First-principles data

* Cu2O(100) with a bridging OH density of 5.6 nm⁻², as a model of the native oxide on Cu, tricarbonyl(trimethylenemethane)ruthenium adsorbed on a full inhibitor layer of ethanol (bound by EtOH + OH* → C2H5O* + H2O; 5.6 per nm²), less one molecule per cell,, 1.43 nm² supercell: transition-state theory on HSE06-D3(BJ)//r2SCAN+rVV10 (remark: not checked against measurements; with estimated vibrations) Arrhenius activation energy of molecular desorption (250 °C) 0.57 eV, log10 of the rate constant of molecular desorption in s⁻¹ (150 °C) 10.8, log10 of the rate constant of molecular desorption in s⁻¹ (250 °C) 12.1, log10 of the rate constant of molecular desorption in s⁻¹ (350 °C) 13.0
* a-GaZnO (Ga:Zn = 2:1), Ga atom (bonded to 5 O; 3.57 Å from the defect) at an O vacancy (charge 0; the missing O was bonded to 3 Ga; nearest metals Ga at 1.6 Å, Ga at 1.7 Å, Ga at 2.4 Å, Ga at 2.8 Å and Zn at 3.1 Å): DFT (r2SCAN) (remark: such values missed their lab check; a learned potential made the glass; includes a lasting rearrangement of the glass) quadrupole coupling C_Q of ⁷¹Ga 13.4 MHz, field-gradient asymmetry η 0.45
* clean (110) surface of molybdenum, C atom (bonded to 3 H and C; C-C 1.52 Å) of intact adsorbed ZnEt2, adsorbed at an areal density of 0.89/nm²: PBEsol ΔSCF on r2SCAN+rVV10 geometries (remark: its lab check passed, but had no case like this; at best metastable, as a reacted form is lower) core-level C 1s binding energy (from the Fermi level, calibrated to one measured line) 284.47 eV
* aqueous conversion of [Hg(C5H7O2)(H2O)2]⁺ (T-shaped, singlet, ligand bound by 1 C) to [Hg(C5H7O2)(H2O)3]⁺ (seesaw, singlet, ligand bound by 1 C), balanced by liquid water; ligand, in any protonation state: acetylacetonate: ωB97M-V/SMD//B3LYP-D4 with 12 explicit outer waters and a learned potential's vibrations (remark: not checked against measurements; unsure by about 10 kJ/mol) standard Gibbs energy change at 25 °C 4.0 kJ/mol
* trifluoroacetylacetone (enol) adsorbed on Si0.5Ge0.5(100)-(2×1), with one H on each dimer atom, coverage 0.82 per nm², reacted: C5H6O2F3 (with H from the surface, on Si): HSE06-D3//r2SCAN+rVV10 (remark: not checked against measurements; one random arrangement of the alloy; other products may be lower) reactive adsorption energy from the gas (negative if exothermic) -1.35 eV
* outward diffusion of B at the ferromagnetic Co(0001) surface, 2.1 B/nm², most stable site at 2.15–4.3 Å depth → most stable site at depth ≤ 2.15 Å: BEEF-vdW on rescaled rev-vdW-DF2 geometries (remark: not checked against measurements; a lower route may have been missed) overall barrier (without zero-point energy) 1.62 eV
* isolated neutral Pd–Sb diatomic system, energies in the center-of-mass system, collision at zero impact parameter, lowest state found: scalar-relativistic CCSD(T) (remark: not checked against measurements) distance of closest approach (at 1 eV) 1.949 Å, distance of closest approach (at 3 eV) 1.860 Å, distance of closest approach (at 10 eV) 1.690 Å, distance of closest approach (at 30 eV) 1.481 Å, distance of closest approach (at 100 eV) 1.224 Å, distance of closest approach (at 300 eV) 0.972 Å
* InAs (space group F-43m) doped with Al to 1.1×10²¹ cm⁻³ (6.25% substitution of In), neutral dopants in a periodic supercell, lattice constants fixed at the undoped r2SCAN+rVV10 values, without SOC: DFT (r2SCAN) (remark: not checked against measurements) shift of the valence band edge on doping (aligned at the host's cores) -0.041 eV, spectral weight kept by the valence band edge 97 %, share of the valence band edge on Al 0.6 %, shift of the conduction band edge on doping (aligned at the host's cores) 0.023 eV, spectral weight kept by the conduction band edge 100 %, share of the conduction band edge on Al 2.1 %
* missing oxygen atom in amorphous In-Zn oxide with an In-to-Zn atomic ratio of 1:5, O-In1Zn2 sites, averaged: DFT (r2SCAN) (remark: a learned potential made the glass; not checked against measurements) energy relative to the average O site (charge +2) -0.10 eV
* decomposition of chemisorbed or physisorbed CH3CH(CH2)NC(CH3)N to surface-bound CH3C(N)NCH(CH2)CH2 and H on Al/Co-terminated CoAl(110): harmonic transition-state theory on RPBE//rev-vdW-DF2 log10 of the forward rate constant in s⁻¹ (200 °C) 0.6, log10 of the forward rate constant in s⁻¹ (300 °C) 2.8, log10 of the forward rate constant in s⁻¹ (400 °C) 4.3, log10 of the backward rate constant in s⁻¹ (300 °C, per site at unit coverages) 3.8
* O-deficient monoclinic HfO2 (P21/c) with 1.56% of O sites vacant and uncompensated, coherent with the polar phase's (001) plane at 0% biaxial strain, in its own energetically preferred orientation, Hf32O63 simulation cell: r2SCAN+rVV10 (remark: not checked against measurements) mean static permittivity (at fixed strain) 17.4, static permittivity normal to the film (at fixed strain, with its long axis along the film's normal and its twofold axis in the film's plane) 14.5, mean optical permittivity 4.76, lowest principal static permittivity (at fixed strain) 14.2, middle principal static permittivity (at fixed strain) 18.5, highest principal static permittivity (at fixed strain) 19.5
* atomic C adsorbed on Al/Sc-terminated Al3Sc(111) precovered with 13.8 Al per nm², surface cell area 1.16 nm²: rev-vdW-DF2 net Bader charge on the adsorbate -2.57 e, work function change on adsorption 0.00 eV, highest harmonic wavenumber of the adsorbate 661 cm-1
* aqueous Ge(OH)2F-OSiH3 + HF reaction (Ge–O cleavage, SiGe oxide cluster model), explicit solvation by 3 further H2O, 1 mol dm⁻³ etchant, by an associative mechanism: ωB97M-V/SMD//B3LYP-D4 (remark: this method missed its lab check) Gibbs energy barrier at 25 °C (largest rise from the reactants or any minimum reached first) 28.2 kJ/mol, log10 of the Eyring rate per bond in s⁻¹ (25 °C, 1 mol/L of etchant) 7.9, log10 of the second-order Eyring rate constant per bond in L mol⁻¹ s⁻¹ (25 °C, dilute limit) 8.1
* hydroxylated α-Al2O3(0001), with 15.3 bridging OH per nm², reaction O-H* + SiH2(NEt2)2 → O-SiH2(NEt2)* + HNEt2 (first ligand exchange), 1.37 nm² cell: rev-vdW-DF2//r2SCAN+rVV10 (remark: not checked against measurements) adsorption energy before reaction (negative if bound) -0.68 eV, reaction energy (from the separated reactants to the separated products) -0.65 eV, reaction energy (from the separated reactants to the separated products, at the best site found) -1.01 eV, reaction energy (from the separated reactants to the adsorbed products, before desorption) -1.18 eV, desorption energy of the gaseous product 0.53 eV
* gaseous SiCl4(NHMe2), name: tetrachloro(dimethylamine)silicon: ωB97M-V without VV10//ωB97X-D3(BJ) dipole moment 6.43 D
* diamond cubic Si (space group Fd-3m), Ga on Si's site next to interstitial C, net spin 0 μB at charge +1 and 1 μB at charge 0, in a metastable form at charge +1: hybrid DFT (HSE06) (remark: one charge would lose its carrier to a band; such barriers missed their lab check, and real ones can be far lower) classical capture barrier from the configuration-coordinate curves (hole capture at charge 0) 0.07 eV, Marcus capture barrier (hole capture at charge 0) 0.07 eV
* a-InZnO (In:Zn = 5:1), O atom (bonded to 3 In and 1 Zn; 3.10 Å from the defect) at interstitial H (charge -1; as H on metal; nearest metals In at 1.9 Å, In at 2.0 Å, In at 2.2 Å, In at 3.2 Å and Zn at 3.3 Å): LAK on r2SCAN geometries (remark: such values missed their lab check; a learned potential made the glass; usually not the lowest form at this charge) quadrupole coupling C_Q of ¹⁷O -1.63 MHz
* formation of Si(CH3)(OC(CH3)(CHC(CH3)(O)))* and CH3* from Si(CH3)2(OC(CH3)(CHC(CH3)(O)))* on the Ir(111) slab: r2SCAN+rVV10//rev-vdW-DF2 (remark: not checked against measurements) reaction energy (each species adsorbed separately) -0.45 eV
* Au4/Ag(111), not reacted with the substrate: r2SCAN+rVV10 (remark: this method missed its lab check; a larger cell may hold a lower, longer shape) energy of the heaped or upright form less the flat-lying form 0.53 eV
* C substituting for O in a stack of amorphous SiO2 sandwiched between W(110) electrodes, with 1.8 nm⁻² of excess O, interface #1, 1.2 Å from the electrode's outermost atomic layer, first shell of 1 Si and 2 W, 8.8×10¹³/cm²: DFT (PBEsol) (remark: one site in one model; only its sign was checked against measurements) shift of the electron barrier (positive if the effective work function rises) 0.07 eV
* hydrogen interstitial near the heterointerface of an amorphous ZrO2 film on amorphous SiO2, 1.3 Å from interface 1 in a-SiO2, bonded to 1 O for q = +1 and to 1 Si for q = -1, E_F at the VBM of a-ZrO2, relative to H2 molecules: hybrid DFT (HSE06) (remark: one site in one model; the H stays a proton, with its electrons on the stack's own atoms; not checked against measurements) formation energy (charge 0) 1.86 eV
* a free-standing (100) film of 6 cation layers cut from β (C2/m) Ga2O3, indexed on a 12.2 × 3.0 × 5.8 Å cell, 2×1 cell, with 2 × (O replaced by NH) on each face per 35 Å² cell: r2SCAN+rVV10 (remark: not checked against measurements) mean bond length in cation layer 1 (counted from the surface, mean of both faces) 1.940 Å, mean bond length in cation layer 2 (counted from the surface, mean of both faces) 1.929 Å, mean bond length in cation layer 3 (counted from the surface, mean of both faces) 1.931 Å
* gas-phase reaction HiPr-amd → CH3CH(CH3)NHC(CH3)NH + CH3CHCH2, HiPr-amd: N,N'-diisopropylacetamidine: r2SCAN-D4//PBE0-D3(BJ) (remark: not checked against measurements) reaction enthalpy at 298 K 75.8 kJ/mol
* supported W_3 cluster on bare RuO2(110), energetically lowest form found, including reactive binding to the surface: DFT (PBEsol) (remark: the same calculation in r2SCAN+rVV10 missed its lab check; it reacts with the surface, and a lower structure may well be missing; the slab's magnetism may be an artefact) binding energy per atom against isolated adatoms (positive if bound) -0.52 eV, energy per atom relative to the bulk metal -0.51 eV, binding energy per atom against free atoms (positive if bound) 9.65 eV
* the reaction Hf(N(CH3)2)* → Hf(CH3NCH2)* + H* on Hf/N-terminated HfN(100): RPBE//rev-vdW-DF2 (remark: this method puts whole depositions too far uphill; the program warned about an electronic state) reaction energy (each species adsorbed separately) -0.18 eV
* Y-doped wurtzite GaN with Y on 16.7% of cation sites, stress-free, single Ga40Y8N48 special quasirandom structure, lowest-barrier path found without constraints for polarization reversal in 48 formula units: DFT (PBEsol) (remark: not checked against measurements) switching barrier 85.3 meV per formula unit
* hcp Ru(0001) / 7.2 Cl atoms per nm² / CsCl-type RuAl(110) junction, bottom-up, matched 15:8 in-plane cells, ≤ 2% lattice strain, aligned close-packed directions: DFT (r2SCAN) (remark: an idealized interface; a lower structure may exist) mean Bader charge of the interlayer's Cl atoms -0.69 e, shortest Cl-Al distance 2.21 Å, shortest Cl-Ru distance 2.35 Å
* AuCu3-type YSn3 (space group Pm-3m): RPBE + Boltzmann transport with electron-phonon scattering (remark: the same calculation in r2SCAN missed its lab check on Hall coefficients for a constant mean free path; may not be converged; the functionals disagree on the Hall coefficient's sign; the phonons aren't converged) ordinary weak-field Hall coefficient at 295 K (negative if electron-like) 0.065 ×10⁻¹⁰ m³/C, phonon-limited Hall mobility at 295 K 0.25 cm²/(V s)
* HfF4(100) surface, reaction Hf* + 4 F* + HI(g) → Hf vacancy + HfF3I(g) + HF(g) at a top Hf atom (originally bonded to 6 F), 1.52 nm² surface cell: HSE06-D3(BJ)//r2SCAN+rVV10 (remark: r2SCAN+rVV10 missed its lab check on which materials etch) overall reaction energy per atom removed 3.45 eV
* free-standing (-111) slab of monoclinic (P21/c) ZrO2 with 6 cation layers, bare, doped with 1 La for Zr and 1 interstitial H per 44 Å² cell, dopants in the outermost cation layer: LDA on r2SCAN+rVV10 geometries (remark: not checked against measurements) solution energy (taking up hexagonal La2O3 and H2O and giving off monoclinic ZrO2) -1.959 eV per La, change on doping in the vacuum-level step (face near the dopants minus far face) -1.17 eV
* monoclinic HfO2, O(i)–W(Hf) complex, charge 0, atom: W with 8 O at 1.88 to 2.47 Å, part of the defect: r2SCAN ΔSCF (remark: such values missed their lab check, which had only other elements) core-level W 4f binding-energy shift (relative to W on Hf's site at charge +2) -0.81 eV, initial-state part of the W 4f shift (relative to W on Hf's site at charge +2) -0.76 eV, final-state (screening) part of the W 4f shift (relative to W on Hf's site at charge +2) -0.05 eV
* t-Hf0.5Zr0.5O2:Gd (P42/nmc) with 6.25% Gd on the cation sublattice and 1.56% charge-compensating V_O on the O sublattice, lattice-matched to the polar phase's (111) plane under -3% biaxial strain, own minimum-energy orientation, cation disorder from a single Hf15Zr15Gd2O63 SQS: r2SCAN+rVV10 (remark: this method missed its lab check; the tetragonal cell is distorted, and is tetragonal only on average) energy relative to the polar Pca21 film -37.6 meV per formula unit